Computed values

formula	functional	remark	formation energy (against CH4(g) and H2(g)) [eV]
cyclo-C(CHCH)CCHCHCHCH adsorption structure on Mo(321)	r2SCAN+rVV10//rev-vdW-DF2	the same calculation in rev-vdW-DF2 missed its lab check	6.96